According to r²SCAN, TiMoN2 [P-6] (+1.6% biaxial strain in the (0001) plane) has a lattice constant a of 5.159 Å, a c of 5.621 Å, a density of 6.608 g/cm3, an average distance from each atom to its closest neighbor of 2.028 Å, a distance from titanium to the closest atom in its first coordination shell of 1.974 Å and a longest Ti bond length in the first coordination shell of 2.142 Å.
According to r²SCAN, tetragonal Sr2HfSnO6 [#83] has a calculated smallest direct gap of 4.794 eV.
At the LDA level, orthorhombic VWSi4 [#22] (on the lattice of TiWSi4) shows an average distance from each atom to its closest neighbor of 2.497 Å and an average V-site bond length (14 nearest neighbors) of 2.779 Å.
According to PBE+D3(BJ), rhombohedral ordered In0.4Ga0.2Al0.4As [#160] (-2% biaxial strain in the (11-20) plane) has a calculated bandgap of 0.21 eV.
According to PBEsol, Sc2GaN3 [Immm] (+1.2% uniaxial strain along [100]) (remark: without LO-TO splitting) has a maximum zone-center phonon frequency (no LO-TO splitting) of 583 cm^-1.
According to r²SCAN+rVV10, alpha-MoO3 (+3.6% shear strain between [010] and [100]) has a calculated bandgap of 2.05 eV. As measured, unstrained MoO3 (Pnma) has an optical gap of 3.05 eV (direct edge, optical spectra).
According to MACE-MPA-0 (machine-learned potential), Mg4ZnSe5 [I4/m] has a Voigt–Reuss–Hill shear modulus of 40.17 GPa, a Young's modulus E in the Hill approximation of 99.50 GPa, an elastic stiffness c11 of 114.3 GPa, an elastic stiffness c12 of 37.15 GPa, an elastic stiffness c13 of 37.81 GPa and an elastic stiffness c33 of 116.7 GPa.
At the GFN1-xTB (tight binding) level, orthorhombic Ge2SiC [#25] (at 9 GPa) shows a calculated bandgap of 0.00 eV.